Simulation summary

Nd-substituted polar orthorhombic HfO$_{2}$ with Nd on 6.25% of cation sites and 1.56% of the O sites vacant to compensate it, coherently strained (001) film, +2% biaxial, disorder represented by one Hf$_{30}$Nd$_{2}$O$_{63}$ quasirandom cell, single ferroelectric domain, 1-axis long, 3-axis parallel to the fluorite-referenced polarization by DFT-PBEsol (remark: not checked against measurements) => elastic stiffness coefficient c44 (Voigt notation) 80 GPa, elastic stiffness coefficient c55 (Voigt notation) 57 GPa, elastic stiffness coefficient c66 (Voigt notation) 94 GPa
polar orthorhombic (Pca21) ZrO$_{2}$ with Ca on 3.12% of the cation sites and Ta on 6.25% of the cation sites, zero external stress, one Zr$_{29}$Ta$_{2}$CaO$_{64}$ SQS supercell, one domain, index 1 for the long axis and 3 for the polar axis, pointing along P relative to fluorite by DFT-r2SCAN (remark: not checked against measurements) => elastic stiffness coefficient c44 (Voigt notation) 84 GPa, elastic stiffness coefficient c55 (Voigt notation) 81 GPa, elastic stiffness coefficient c66 (Voigt notation) 119 GPa
Mg-substituted polar orthorhombic ZrO$_{2}$ with Mg on 3.12% of cation sites and 1.56% of the O sites vacant to compensate it, coherently strained (001) film, 0% biaxial, disorder represented by one Zr$_{31}$MgO$_{63}$ quasirandom cell, single ferroelectric domain, 1-axis long, 3-axis parallel to the fluorite-referenced polarization by DFT (LDA) (remark: not checked against measurements) => elastic stiffness coefficient c44 (Voigt notation) 80 GPa, elastic stiffness coefficient c55 (Voigt notation) 84 GPa, elastic stiffness coefficient c66 (Voigt notation) 119 GPa
Sr-substituted polar orthorhombic Hf$_{0.5}$Zr$_{0.5}$O$_{2}$ with Sr on 3.12% of cation sites and 1.56% of the O sites vacant to compensate it, coherently strained (111) film, -3% biaxial, disorder represented by one Zr$_{16}$Hf$_{15}$SrO$_{63}$ quasirandom cell, single ferroelectric domain, 1-axis long, 3-axis parallel to the fluorite-referenced polarization by DFT (LDA) (remark: not checked against measurements) => elastic stiffness coefficient c44 (Voigt notation) 89 GPa, elastic stiffness coefficient c55 (Voigt notation) 97 GPa, elastic stiffness coefficient c66 (Voigt notation) 128 GPa
Ni-substituted polar orthorhombic HfO$_{2}$ with Ni on 9.38% of cation sites and 4.69% of the O sites vacant to compensate it, zero external stress, one Hf$_{29}$Ni$_{3}$O$_{61}$ SQS supercell, one domain, index 1 for the long axis and 3 for the polar axis, pointing along P relative to fluorite by DFT-r2SCAN (remark: not checked against measurements) => elastic stiffness coefficient c44 (Voigt notation) 69 GPa, elastic stiffness coefficient c55 (Voigt notation) 71 GPa, elastic stiffness coefficient c66 (Voigt notation) 93 GPa
Be-substituted polar orthorhombic ZrO$_{2}$ with Be on 3.12% of cation sites and 1.56% of the O sites vacant to compensate it, coherently strained (111) film, -2% biaxial, disorder represented by one Zr$_{31}$BeO$_{63}$ quasirandom cell, single ferroelectric domain, 1-axis long, 3-axis parallel to the fluorite-referenced polarization by DFT-r2SCAN (remark: not checked against measurements) => elastic stiffness coefficient c44 (Voigt notation) 84 GPa, elastic stiffness coefficient c55 (Voigt notation) 89 GPa, elastic stiffness coefficient c66 (Voigt notation) 119 GPa
Al-doped polar orthorhombic (Pca2_1) HfO$_{2}$ with Al on 6.25% of cation sites, compensating vacancies on 1.56% and uncompensated vacancies on 1.56% of the O sites, zero external stress, one Hf$_{30}$Al$_{2}$O$_{62}$ SQS supercell, one domain, index 1 for the long axis and 3 for the polar axis, pointing along P relative to fluorite by DFT (LDA) (remark: not checked against measurements) => elastic stiffness coefficient c44 (Voigt notation) 81 GPa, elastic stiffness coefficient c55 (Voigt notation) 82 GPa, elastic stiffness coefficient c66 (Voigt notation) 124 GPa
N-doped Pca2₁ ZrO$_{2}$ with N substituting on 6.25% of the anion sublattice and compensating O vacancies on 3.12% of O sites, at zero stress, Zr$_{32}$O$_{58}$N$_{4}$ supercell without domain walls, tensor axes: 1 long axis, 3 along P (P = 0 in fluorite) by DFT-HSE06 (remark: not checked against measurements; the polar phase is strongly distorted; a more distorted form of the stress-free polar phase is lower) => elastic stiffness coefficient c44 (Voigt notation) 76 GPa, elastic stiffness coefficient c55 (Voigt notation) 67 GPa, elastic stiffness coefficient c66 (Voigt notation) 95 GPa
Y-substituted polar orthorhombic ZrO$_{2}$ with Y on 6.25% of cation sites and 1.56% of the O sites vacant to compensate it, coherently strained (111) film, +2% biaxial, disorder represented by one Zr$_{30}$Y$_{2}$O$_{63}$ quasirandom cell, single ferroelectric domain, 1-axis long, 3-axis parallel to the fluorite-referenced polarization by DFT (LDA) (remark: not checked against measurements) => elastic stiffness coefficient c44 (Voigt notation) 74 GPa, elastic stiffness coefficient c55 (Voigt notation) 61 GPa, elastic stiffness coefficient c66 (Voigt notation) 93 GPa
Ba-substituted polar orthorhombic Hf$_{0.5}$Zr$_{0.5}$O$_{2}$ with Ba on 3.12% of cation sites and 1.56% of the O sites vacant to compensate it, coherently strained (001) film, -1% biaxial, disorder represented by one Zr$_{16}$Hf$_{15}$BaO$_{63}$ quasirandom cell, single ferroelectric domain, 1-axis long, 3-axis parallel to the fluorite-referenced polarization by DFT-PBEsol (remark: not checked against measurements) => elastic stiffness coefficient c44 (Voigt notation) 85 GPa, elastic stiffness coefficient c55 (Voigt notation) 87 GPa, elastic stiffness coefficient c66 (Voigt notation) 122 GPa
ZrO$_{2}$, polar orthorhombic phase (Pca21), biaxially strained (-2%) (001) film, monodomain state, direction 1 the long axis and direction 3 the polar axis, with P measured from fluorite by r2SCAN+rVV10 (remark: not checked against measurements) => elastic stiffness coefficient c44 (Voigt notation) 92 GPa, elastic stiffness coefficient c55 (Voigt notation) 103 GPa, elastic stiffness coefficient c66 (Voigt notation) 147 GPa
Ca-substituted polar orthorhombic Hf$_{0.5}$Zr$_{0.5}$O$_{2}$ with Ca on 6.25% of cation sites and 3.12% of the O sites vacant to compensate it, zero external stress, one Hf$_{15}$Zr$_{15}$Ca$_{2}$O$_{62}$ SQS supercell, one domain, index 1 for the long axis and 3 for the polar axis, pointing along P relative to fluorite by DFT (LDA) (remark: not checked against measurements) => elastic stiffness coefficient c44 (Voigt notation) 82 GPa, elastic stiffness coefficient c55 (Voigt notation) 79 GPa, elastic stiffness coefficient c66 (Voigt notation) 110 GPa
polar orthorhombic (Pca21) Hf0.5Zr0.5O2 with La on 6.25% of the cation sites, Sc on 6.25% of the cation sites and compensating vacancies on 3.12% of the O sites, stress-free, one quasi-random Hf14Zr14La2Sc2O62 cell, single domain, axis 1 the long one and 3 along the polarization as counted from fluorite by DFT (LDA) (remark: not checked against measurements; the polar phase is strongly distorted) => elastic stiffness coefficient c44 (Voigt notation) 69 GPa, elastic stiffness coefficient c55 (Voigt notation) 60 GPa, elastic stiffness coefficient c66 (Voigt notation) 91 GPa
Mg-substituted polar orthorhombic Hf$_{0.5}$Zr$_{0.5}$O$_{2}$ with Mg on 3.12% of cation sites and 1.56% of the O sites vacant to compensate it, coherently strained (111) film, +1% biaxial, disorder represented by one Zr$_{16}$Hf$_{15}$MgO$_{63}$ quasirandom cell, single ferroelectric domain, 1-axis long, 3-axis parallel to the fluorite-referenced polarization by DFT-r2SCAN (remark: not checked against measurements) => elastic stiffness coefficient c44 (Voigt notation) 81 GPa, elastic stiffness coefficient c55 (Voigt notation) 69 GPa, elastic stiffness coefficient c66 (Voigt notation) 109 GPa
Ga-substituted polar orthorhombic ZrO$_{2}$ with Ga on 6.25% of cation sites and 1.56% of the O sites vacant to compensate it, zero external stress, one Zr$_{30}$Ga$_{2}$O$_{63}$ SQS supercell, one domain, index 1 for the long axis and 3 for the polar axis, pointing along P relative to fluorite by DFT-r2SCAN (remark: not checked against measurements) => elastic stiffness coefficient c44 (Voigt notation) 69 GPa, elastic stiffness coefficient c55 (Voigt notation) 53 GPa, elastic stiffness coefficient c66 (Voigt notation) 91 GPa
Hf$_{0.5}$Zr$_{0.5}$O$_{2}$ (Pca2₁) doped with C at 3.12% of the cation sublattice, zero external stress, one Zr$_{16}$Hf$_{15}$CO$_{64}$ SQS supercell, one domain, index 1 for the long axis and 3 for the polar axis, pointing along P relative to fluorite by DFT-HSE06 (remark: not checked against measurements) => elastic stiffness coefficient c44 (Voigt notation) 85 GPa, elastic stiffness coefficient c55 (Voigt notation) 79 GPa, elastic stiffness coefficient c66 (Voigt notation) 116 GPa
Sc-substituted polar orthorhombic HfO$_{2}$ with Sc on 12.5% of cation sites and 3.12% of the O sites vacant to compensate it, zero external stress, one Hf$_{28}$Sc$_{4}$O$_{62}$ SQS supercell, one domain, index 1 for the long axis and 3 for the polar axis, pointing along P relative to fluorite by DFT-r2SCAN (remark: not checked against measurements) => elastic stiffness coefficient c44 (Voigt notation) 81 GPa, elastic stiffness coefficient c55 (Voigt notation) 75 GPa, elastic stiffness coefficient c66 (Voigt notation) 111 GPa
Eu-substituted polar orthorhombic HfO$_{2}$ with Eu on 6.25% of cation sites and 1.56% of the O sites vacant to compensate it, zero external stress, one Hf$_{30}$Eu$_{2}$O$_{63}$ SQS supercell, one domain, index 1 for the long axis and 3 for the polar axis, pointing along P relative to fluorite by DFT-r2SCAN (remark: not checked against measurements) => elastic stiffness coefficient c44 (Voigt notation) 90 GPa, elastic stiffness coefficient c55 (Voigt notation) 80 GPa, elastic stiffness coefficient c66 (Voigt notation) 119 GPa
Be-substituted polar orthorhombic HfO$_{2}$ with Be on 3.12% of cation sites and 1.56% of the O sites vacant to compensate it, coherently strained (111) film, 0% biaxial, disorder represented by one Hf$_{31}$BeO$_{63}$ quasirandom cell, single ferroelectric domain, 1-axis long, 3-axis parallel to the fluorite-referenced polarization by DFT (LDA) (remark: not checked against measurements) => elastic stiffness coefficient c44 (Voigt notation) 91 GPa, elastic stiffness coefficient c55 (Voigt notation) 93 GPa, elastic stiffness coefficient c66 (Voigt notation) 131 GPa
gadolinium- and titanium-doped Pca2_1 Hf$_{0.5}$Zr$_{0.5}$O$_{2}$ with the two dopants on 12.5% and 6.25% of the cation sites respectively and 3.12% of the O sites vacant for charge compensation, zero external stress, one Hf$_{13}$Zr$_{13}$Gd$_{4}$Ti$_{2}$O$_{62}$ SQS supercell, one domain, index 1 for the long axis and 3 for the polar axis, pointing along P relative to fluorite by DFT-PBEsol (remark: not checked against measurements; the polar phase is strongly distorted) => elastic stiffness coefficient c44 (Voigt notation) 70 GPa, elastic stiffness coefficient c55 (Voigt notation) 63 GPa, elastic stiffness coefficient c66 (Voigt notation) 82 GPa
HfO$_{2}$ (Pca2₁) doped with Ce at 6.25% of the cation sublattice, coherently strained (111) film, 0% biaxial, disorder represented by one Hf$_{30}$Ce$_{2}$O$_{64}$ quasirandom cell, single ferroelectric domain, 1-axis long, 3-axis parallel to the fluorite-referenced polarization by DFT-r2SCAN (remark: not checked against measurements) => elastic stiffness coefficient c44 (Voigt notation) 93 GPa, elastic stiffness coefficient c55 (Voigt notation) 87 GPa, elastic stiffness coefficient c66 (Voigt notation) 128 GPa
yttrium- and gallium-doped Pca2_1 ZrO$_{2}$ with the two dopants on 6.25% and 6.25% of the cation sites respectively and 3.12% of the O sites vacant for charge compensation, zero external stress, one Zr$_{28}$Y$_{2}$Ga$_{2}$O$_{62}$ SQS supercell, one domain, index 1 for the long axis and 3 for the polar axis, pointing along P relative to fluorite by DFT-HSE06 (remark: not checked against measurements; the polar phase is strongly distorted) => elastic stiffness coefficient c44 (Voigt notation) 68 GPa, elastic stiffness coefficient c55 (Voigt notation) 53 GPa, elastic stiffness coefficient c66 (Voigt notation) 90 GPa
polar orthorhombic (Pca21) ZrO2 with Si on 6.25% of the cation sites, (111) film at 0% biaxial strain, one quasi-random Zr30Si2O64 cell, single domain, axis 1 the long one and 3 along the polarization as counted from fluorite by DFT-r2SCAN (remark: not checked against measurements; the polar phase is strongly distorted) => elastic stiffness coefficient c44 (Voigt notation) 75 GPa, elastic stiffness coefficient c55 (Voigt notation) 21 GPa, elastic stiffness coefficient c66 (Voigt notation) 79 GPa
HfO$_{2}$, polar orthorhombic phase (Pca21), biaxially strained (+2%) (011) film, monodomain state, direction 1 the long axis and direction 3 the polar axis, with P measured from fluorite by DFT-r2SCAN (remark: not checked against measurements) => elastic stiffness coefficient c44 (Voigt notation) 93 GPa, elastic stiffness coefficient c55 (Voigt notation) 68 GPa, elastic stiffness coefficient c66 (Voigt notation) 119 GPa
polar orthorhombic (Pca21) ZrO$_{2}$ with Lu on 12.5% of the cation sites and Ta on 12.5% of the cation sites, zero external stress, one Zr$_{24}$Lu$_{4}$Ta$_{4}$O$_{64}$ SQS supercell, one domain, index 1 for the long axis and 3 for the polar axis, pointing along P relative to fluorite by DFT (LDA) (remark: not checked against measurements) => elastic stiffness coefficient c44 (Voigt notation) 85 GPa, elastic stiffness coefficient c55 (Voigt notation) 91 GPa, elastic stiffness coefficient c66 (Voigt notation) 129 GPa
Mn-substituted polar orthorhombic ZrO$_{2}$ with Mn on 6.25% of cation sites and 3.12% of the O sites vacant to compensate it, zero external stress, one Zr$_{30}$Mn$_{2}$O$_{62}$ SQS supercell, one domain, index 1 for the long axis and 3 for the polar axis, pointing along P relative to fluorite by DFT (LDA) (remark: not checked against measurements) => elastic stiffness coefficient c44 (Voigt notation) 72 GPa, elastic stiffness coefficient c55 (Voigt notation) 74 GPa, elastic stiffness coefficient c66 (Voigt notation) 107 GPa
HfO$_{2}$ (Pca2₁) doped with Te at 3.12% of the cation sublattice, zero external stress, one Hf$_{31}$TeO$_{64}$ SQS supercell, one domain, index 1 for the long axis and 3 for the polar axis, pointing along P relative to fluorite by DFT-PBEsol (remark: not checked against measurements) => elastic stiffness coefficient c44 (Voigt notation) 91 GPa, elastic stiffness coefficient c55 (Voigt notation) 92 GPa, elastic stiffness coefficient c66 (Voigt notation) 130 GPa
ZrO$_{2}$ (Pca2₁) doped with Ti at 12.5% of the cation sublattice, coherently strained (001) film, -2% biaxial, disorder represented by one Zr$_{28}$Ti$_{4}$O$_{64}$ quasirandom cell, single ferroelectric domain, 1-axis long, 3-axis parallel to the fluorite-referenced polarization by DFT (LDA) (remark: not checked against measurements) => elastic stiffness coefficient c44 (Voigt notation) 85 GPa, elastic stiffness coefficient c55 (Voigt notation) 98 GPa, elastic stiffness coefficient c66 (Voigt notation) 145 GPa
ZrO$_{2}$ (Pca2₁) doped with Ce at 6.25% of the cation sublattice, coherently strained (111) film, +2% biaxial, disorder represented by one Zr$_{30}$Ce$_{2}$O$_{64}$ quasirandom cell, single ferroelectric domain, 1-axis long, 3-axis parallel to the fluorite-referenced polarization by DFT (LDA) (remark: not checked against measurements) => elastic stiffness coefficient c44 (Voigt notation) 77 GPa, elastic stiffness coefficient c55 (Voigt notation) 70 GPa, elastic stiffness coefficient c66 (Voigt notation) 106 GPa
HfO$_{2}$ (Pca2₁) doped with Ti at 6.25% of the cation sublattice, coherently strained (001) film, 0% biaxial, disorder represented by one Hf$_{30}$Ti$_{2}$O$_{64}$ quasirandom cell, single ferroelectric domain, 1-axis long, 3-axis parallel to the fluorite-referenced polarization by DFT (LDA) (remark: not checked against measurements) => elastic stiffness coefficient c44 (Voigt notation) 94 GPa, elastic stiffness coefficient c55 (Voigt notation) 98 GPa, elastic stiffness coefficient c66 (Voigt notation) 142 GPa
Ca-substituted polar orthorhombic Hf$_{0.5}$Zr$_{0.5}$O$_{2}$ with Ca on 3.12% of cation sites and 1.56% of the O sites vacant to compensate it, coherently strained (111) film, +1% biaxial, disorder represented by one Zr$_{16}$Hf$_{15}$CaO$_{63}$ quasirandom cell, single ferroelectric domain, 1-axis long, 3-axis parallel to the fluorite-referenced polarization by DFT (LDA) (remark: not checked against measurements) => elastic stiffness coefficient c44 (Voigt notation) 82 GPa, elastic stiffness coefficient c55 (Voigt notation) 82 GPa, elastic stiffness coefficient c66 (Voigt notation) 116 GPa
La-substituted polar orthorhombic Hf$_{0.5}$Zr$_{0.5}$O$_{2}$ with La on 18.8% of cation sites and 4.69% of the O sites vacant to compensate it, zero external stress, one Hf$_{13}$Zr$_{13}$La$_{6}$O$_{61}$ SQS supercell, one domain, index 1 for the long axis and 3 for the polar axis, pointing along P relative to fluorite by DFT-PBEsol (remark: not checked against measurements) => elastic stiffness coefficient c44 (Voigt notation) 69 GPa, elastic stiffness coefficient c55 (Voigt notation) 61 GPa, elastic stiffness coefficient c66 (Voigt notation) 77 GPa